crystal, symmetry, system, functional, remark, result
alpha-quartz silicon dioxide, "P3221, no. 154", "Hf–H defect pair (Hf_Si–H_i), total magnetic moment 0 μB for q = +1 and 1 μB for q = 0", HISS, "one charge is never the lowest (negative U); such barriers missed their lab check, and real ones can be far lower", Marcus barrier for electron capture in charge state +1 0.06 eV
oxidation of the Ge–H bond in the germanium cluster model Ge(GeH3)3-H by HO2⁻ in water, -, "3 extra explicit waters, c(etchant) = 1 mol/L, oxidation in one step", ωB97M-V/SMD//B3LYP-D4, "this method missed its lab check; probably too high, as this functional overestimates saddles with a long O-O bond", "Gibbs free energy of the transition state (Ge–O and H–O formation, Ge–H and O–O cleavage) relative to the separated reactants at 25 °C 127.7 kJ mol⁻¹"
C15 Ni2Sc, -, DFT-r2SCAN optimised crystal structure, HSE06, -, ρ₀λ product (constant mean free path approximation) 14.7 ×10⁻¹⁶ Ω m²
amorphous InGaZnO4 with 6.9 OH groups/nm², -, "surface O atom (bonded to Zn, and to Mo of the adsorbate; 0.2 Å below the adsorbate-free surface's top heavy atom) beside intact adsorbed MoF6, adsorbed at an areal density of 0.86/nm²", r²SCAN ΔSCF on r²SCAN+rVV10 geometries, "its lab check passed, but had no case like this; one small patch, and a learned potential made the glass; the surface is metastable, as it has a lower form; at best metastable, as a reacted form is lower; a bond of the surface opens; less sure, as electrons probably drifted into a level that the hole pulls down", "O 1s BE (vs. E_vac of the adsorbate-free surface, one-point calibration to experiment) 536.35 eV; O 1s core-level shift with respect to the substrate line 1.80 eV; final-state component of the O 1s CLS (referenced to the substrate line) 0.13 eV"
c-silicon, -, "substitutional C dopant (C_Si), zero net charge", r²SCAN + T-matrix, not checked against measurements, resonant frequency of phonon–defect scattering 7.1 THz
anatase (titania), -, "N incorporated on the O sublattice (N_O), charge +2, spin 1/2, about Cs symmetry, nucleus: Ti with 5 O at 1.84 to 2.09 Å and 1 N at 1.97 Å, 1.97 Å from the atom with the most spin", HSE06, this charge is never the stable one, atomic p spin population ρp (PAW sphere) -0.002 electrons; atomic d spin population ρd (PAW sphere) -0.024 electrons
gaseous BeO, -, name: beryllium monoxide, ωB97M-V without VV10//ωB97X-D3(BJ), -, dipole moment 6.60 D
Mo(110) with 0.9 Br/nm² on the terrace, -, "etch step *Mo + *Br → MoBr(g) (the Mo is an adatom, and takes Br from the terrace), lateral cell area of 1.12 nm²", rev-vdW-DF2//r²SCAN+rVV10, not checked against measurements, "reaction energy to the adsorbed products, before desorption 0.45 eV"